crystal  space group  case  theory  remark  result  experimental value
YPd4Zn8  C2/m, No. 12  neutral missing Pd atom (site 2 of 2), 26-atom cell, from the pure elements  DFT-PBEsol  -  defect formation enthalpy ΔHf 1.98 eV  -
TaVAl6  P4/mmm, No. 123  Ge dopant on an Al site (next to 8 Al and 4 V), 4.17% Ge  SCAN  -  DOS near EF (about ±0.4 eV) 0.244 states/eV per atom  -
Mg8LaSb6  R-3, No. 148  (10-11) face, 13.3 Å film  DFT (LDA)  doubtful: it includes the strain energy of another functional's geometry  E_surf 0.72 J m-2  -
cinnabar-type HgO  -  Tl dopant on a Hg site, 1 in 12  rVV10  -  ΔE_sub -0.41 eV  -
YSc3Al2N6  P2/m, No. 10  neutral missing Al atom, 24-atom cell, from the pure elements  PET-OMat-S (machine-learned potential)  -  defect formation enthalpy ΔHf 5.97 eV  -
PtNi2Cu5  I4/mmm, No. 139  (100) face, 5.4 Å film  DFT-PBEsol  -  E_surf 2.15 J m-2  -
BaSbAs  P2_1/m, No. 11  -  PET-MAD-S 1.6 (machine-learned potential)  -  bulk elastic modulus 35 GPa  -
WCoGe  P-62m, No. 189  (10-10) face, 20.7 Å film  DFT-PBEsol  -  magnetization M 0.28 μB per atom  -
Sn3GeSi6  Cm  neutral Si vacancy (site 6 of 6), 30-atom cell  DFT (r2SCAN)  -  avg. 1NN radial relaxation around the defect (+ outward, − inward) -0.337 angstrom; maximum displacement of a host atom from its unrelaxed position 0.452 angstrom  -
VSe2  P63/mmc  sheet, 1 layer  HSE06+D3(BJ)  doubtful: it includes the strain energy of another functional's geometry  formation energy from the elements -0.67 eV atom⁻¹  -
ScZn2Ga  P4/mmm, No. 123  neutral missing Ga atom, 32-atom cell, from the pure elements  DFT-PBEsol  -  defect formation enthalpy ΔHf 1.91 eV  -
MgCoO3  R-3  (0001) surface, 9.0 Å film  optPBE-vdW  -  electron work function 7.20 eV  -
MgCu2SiS4  Pmn2_1, No. 31  -  r2SCAN0  -  calculated largest Eg near the Fermi energy 4.080 eV; calculated occupied-unoccupied gap 4.080 eV  band gap = 3.2 eV (orthorhombic)
BaBi3  Pm-3m  -  rev-vdW-DF2  doubtful  average Fermi velocity 7.058 10⁵ m/s  -
Pb2CdS3  Cmcm, No. 63  -  r2SCAN+SOC  -  me* 0.49 m0  -
HfSnS2  R-3m, No. 166  -  DFT (r2SCAN)  -  DOS near EF (about ±0.4 eV) 0.421 states/eV per atom  -
BaPt2In  R-3m, No. 166  -  SevenNet-0 (machine-learned potential)  -  bulk elastic modulus 70 GPa  -
BaPdSbO6  P312, No. 149  neutral native Pd interstitial, 27-atom cell  TM  -  DOS near EF (about ±0.4 eV) 0.105 states/eV per atom  -
Ni3CuAl4  Pmmm  neutral Ni-on-Cu antisite, 32-atom cell, from the pure elements  DFT-PBEsol  -  defect formation enthalpy ΔHf -0.88 eV  -
V2CdBr6  C2/m, No. 12  sheet, 1 layer  PBEsol+DMFT  not the ground state  largest lasting magnetic moment of any d shell in the paramagnetic regime 2.995 μ_B; maximum instantaneous local moment of a d shell 3.077 μ_B  -
CoCNO2H5Cl2  C2/c, No. 15  neutral missing Co atom, 48-atom cell  DFT (LDA)  doubtful: the moment doesn't fit the electron count, so bands are partly filled on this k-mesh  total spin moment ms of the cell 10.85 μ_B; highest spin moment of any atom 2.660 μ_B  -
ScHf2Zr4  R-3m, No. 166  (11-20) face, 6.4 Å film  hybrid DFT (HSE06)  doubtful: it includes the strain energy of another functional's geometry  E_surf 1.74 J m-2  -
MgHfZn11  P-1, No. 2  Ag dopant on a Zn site (site 5 of 7), 1 in 22  PET-OMat-S (machine-learned potential)  -  ΔE_sub 0.03 eV  -
Cd2Zn2SSe3  R3m, No. 160  -  DD-r2SCANH  -  calculated largest Eg near the Fermi energy 2.010 eV; calculated occupied-unoccupied gap 2.010 eV  -